1. H₃SiAsO₆ (#1): r2SCAN+rVV10 ρ 3.74 g/cm^3, energy relative to the most stable decomposition products 47 meV/atom, atomization energy per atom 4.54 eV per atom
2. Na2CrO2F (P63mc): DFT-PBE mean atomic volume 11.0 Å3/atom
3. PtIr₃S₆ (#7): DFT-r2SCAN net magnetization 0.00 μ_B/atom
4. W₄Co₃ (#191): DFT-r2SCAN calculated band gap 0.00 eV